crystal  symmetry  functional  result
Al₅CrZr  P4/mmm  r²SCAN  small-sphere absorption in water over the 400–700 nm range 14 μm²/μm³; small-sphere absorption in water over the 700–1350 nm range 7.3 μm²/μm³
PaBa₂RbO₅  Immm  r²SCAN  convex hull distance ΔE_hull 11 meV atom⁻¹; cohesive energy per atom 5.96 eV per atom; theoretical density 6.10 g/cc; formation enthalpy with spin-orbit coupling -3.151 eV per atom
Ti₃C₂N  Immm  r²SCAN  small-sphere absorption in water over the 400–700 nm range 11 μm²/μm³; small-sphere absorption in water over the 700–1350 nm range 12 μm²/μm³
Zn₂Cr₅P₆O₂₄  P-1  r2SCAN+U  mean atoms-in-molecules (AIM) charge on Zn 1.43 e; mean atoms-in-molecules (AIM) charge on Cr 1.91 e; mean atoms-in-molecules (AIM) charge on P 3.89 e; mean atoms-in-molecules (AIM) charge on O -1.49 e
perovskite NiCaH₃  -  r²SCAN  incompressibility 101 GPa
MoTi₄Se₄  I4/m  r²SCAN  intraband plasma frequency 2.39 eV; square root of the mean-square Fermi velocity 2.99 ×10⁵ m/s; resistivity–mean free path product (ρλ) 26.9 ×10⁻¹⁶ Ω m²; lowest plasma frequency ω_p 2.31 eV; ω_p,max 2.55 eV; resistivity × MFP along the best axis 22.7 ×10⁻¹⁶ Ω m²
In₄Ag₃MgBa₂  P-4m2  r²SCAN  unscreened free-electron (Drude) plasma energy 4.58 eV; minimum unscreened ħω_p over polarizations 3.64 eV; lowest plasmon energy 9.60 eV; plasmonic quality factor −ε_1/ε_2 at 633 nm 1.0; absorptance averaged over the solar spectrum in the opaque limit 34 %; luminous transmittance of a 10 nm thick film 43 %
CaZn10Ga2  Fmmm  r²SCAN  theoretical E_g 0.0 eV
CaV₂P₃O₁₂  C2  r2SCAN+U  incompressibility 140 GPa
RuLa  Pnma  r²SCAN  electric field gradient (EFG) V_zz at lanthanum nuclei -11.1 ×10²¹ V/m²; (V_xx − V_yy)/V_zz at the La site 0.41; magnitude of the La quadrupole coupling constant 55.1 MHz; highest nuclear quadrupole resonance frequency of lanthanum 11.6 MHz; electric field gradient (EFG) V_zz at ruthenium nuclei 4.44 ×10²¹ V/m²; (V_xx − V_yy)/V_zz at the Ru site 0.19
NbCsSBr₄  C2  r2SCAN+rVV10  electric field gradient (EFG) V_zz at cesium nuclei 1.28 ×10²¹ V/m²; (V_xx − V_yy)/V_zz at the Cs site 0.09; magnitude of the Cs quadrupole coupling constant 0.106 MHz; highest nuclear quadrupole resonance frequency of cesium 0.023 MHz; electric field gradient (EFG) V_zz at niobium nuclei -3.05 ×10²¹ V/m²; (V_xx − V_yy)/V_zz at the Nb site 0.82
TiRu₂Si  P4/mmm  r²SCAN  mean Bader basin volume V_Bader of Ru 16.5 Å^3; mean Bader basin volume V_Bader of Ti 8.4 Å^3; mean Bader basin volume V_Bader of Si 11.6 Å^3